Computed values

SevenNet-0+D3(BJ) (machine-learned potential) run on CaMgSn2O6 (#38), superlattice period 1 + 1 finished: formation enthalpy = -2.2 eV/atom
DFT-LDA run on WMoRuRh (#99), superlattice period 3 + 3 (remark: doubtful: it includes the strain energy of another functional's geometry) finished: formation enthalpy = -0.1 eV/atom
MACE-MPA-0+D3(BJ) (machine-learned potential) run on CsKCeI5Br (Cm), 2 + 2 superlattice finished: formation enthalpy = -1.7 eV/atom
PET-MAD-S 1.6 (machine-learned potential) run on Nb2WAl (#123) finished: formation enthalpy = -0.1 eV/atom
DFT (r2SCAN) run on MgTaPtAu (#123), superlattice period 2 + 2 finished: formation enthalpy = -0.5 eV/atom
r²SCAN+rVV10 run on NbTaGa (#194) (remark: doubtful: it includes the strain energy of another functional's geometry) finished: formation enthalpy = -0.2 eV/atom
DFT (PBEsol) run on MoIr3 (P63/mmc) finished: formation enthalpy = -0.4 eV/atom
vdW-DF-C09 run on Hf4InGaC2 (R-3m), 1 + 1 superlattice (remark: doubtful: it includes the strain energy of another functional's geometry) finished: formation enthalpy = -0.8 eV/atom
optPBE-vdW run on BaSrAu2P2 (Pmm2), 2 + 2 superlattice (remark: doubtful: it includes the strain energy of another functional's geometry) finished: formation enthalpy = -0.9 eV/atom
DFT (r2SCAN) run on PdPtNi6 (#164), superlattice period 2 + 2 finished: formation enthalpy = 0.0 eV/atom
DFT (r2SCAN) run on TaZn2Tl (#123) finished: formation enthalpy = 0.2 eV/atom
rev-vdW-DF2 run on ordered TiI2.5Br0.5 (#38) finished: formation enthalpy = -1.2 eV/atom